DFT results

SevenNet-l3i5 (machine-learned potential) predicts that Al₄Cu₃Ti [No. 123] (remark: doubtful: it relaxed to a cell whose proportions differ from the given one's by over 8%) has a formation energy of -0.3 eV/atom.
DFT (r2SCAN) gives CaSSeSn [No. 25] a formation energy of -1.4 eV/atom.
BLYP gives Co₂Ge₂Si [No. 164] a formation energy of 0.0 eV/atom.
DFT (r2SCAN) gives AgHfSc₂ [No. 123] a formation energy of -0.1 eV/atom.
vdW-DF3-opt1 gives AsB₂In₃Sb₄ [No. 160] (remark: doubtful: it includes the strain energy of another functional's geometry) a formation energy of 0.3 eV/atom.
r²SCAN+D3(BJ) predicts that BiGaSe₃ [No. 160] has a formation energy of -0.4 eV/atom.
r²SCAN+D3(BJ) predicts that AgGaSTe [No. 24] (remark: doubtful: it includes the strain energy of another functional's geometry) has a formation energy of -0.5 eV/atom.
DFT (r2SCAN) predicts that AuBa₂O₆Y [No. 225] has a formation energy of -2.3 eV/atom.